We ran r2SCAN on the Ni_i defect in rhombohedral barium titanate (remark: a lower state may be missing) and found that its local moment on the Ni atom (charge +3, in its PAW sphere) is 0.59 μB and its local moment on the Ni atom (charge +1, in its PAW sphere) is 0.83 μB.
When the Ni_i defect in rhombohedral aluminum fluoride is calculated with r2SCAN (remark: a lower state may be missing), the local moment on the Ni atom (charge -1, in its PAW sphere) is 0.95 μB.